Simulation summary

Compound & System & Functional & Remark & Result \\
\hline
single Sn adatom on the Hf(0001) surface & - & transition-state theory on RPBE with PBEsol's prefactor & the same calculation in r2SCAN+rVV10 missed its lab check on barriers; the slab's magnetism may be an artefact & rate per path of hopping in the easiest direction (25 °C) 3.2e+09 s⁻¹; rate per path of hopping in the easiest direction (100 °C) 1.1e+10 s⁻¹; rate per path of hopping in the easiest direction (250 °C) 4.8e+10 s⁻¹ \\
In-Ga-Zn oxide (amorphous, 2:1:1 metal atomic ratio) & O atom (bonded to 2 In and 1 Ga; 3.33 Å from the defect) at an O vacancy holding one H (charge -1; as H on metal; the missing O was bonded to 1 In, 1 Ga and 1 Zn; nearest metals Ga at 1.5 Å, In at 1.8 Å, Zn at 2.1 Å, In at 3.6 Å and In at 3.6 Å) & r2SCAN meta-GGA & not checked against measurements; a learned potential made the glass; it may ionize in a larger cell; metals trap two of the electrons, and in HSE06 such forms are almost never as stable as charge +1; without the cell's charged background, about 0.2 eV higher per unit of positive charge; with the core hole its sign may differ & initial-state O 1s binding-energy shift (relative to its element's mean in the defect-free film) -0.46 eV; initial-state O 1s binding-energy shift (relative to the same atom without the defect) -0.22 eV \\
otherwise H-terminated 4H-SiC(0001) with bilayer steps & reaction H(g) + CH3* → CH4(g) (abstraction by a radical) at a surface C atom at a step's edge, H adsorbed on a neighbouring C atom, 2.62 nm² slab cell & ωB97M-V//r2SCAN+rVV10 & r2SCAN+rVV10 missed its lab check on barriers & activation barrier (from the adsorbed state) 1.09 eV; transition-state energy (relative to the separated reactants) 1.19 eV; reverse barrier (from the adsorbed products) 2.59 eV; overall barrier (largest rise from any state to a later one, desorption included) 1.19 eV \\
adsorbate-free β-Si$_3$N$_4$(0001) & C atom (in C12H9Co2O6; bonded to 2 C and 2 Co) of reacted dicobalt hexacarbonyl tert-butylacetylene (split into C12H9Co2O6 (on N and Si) and H (on N)), coverage 0.67 × 10¹⁴ cm⁻² & r2SCAN ΔSCF on r2SCAN+rVV10 geometries & its lab check passed, but had no case like this; the surface is metastable, as it has a lower form; other products may be lower & core-level C 1s binding energy (from the vacuum level of the adsorbate-free surface, calibrated to one measured line) 289.47 eV \\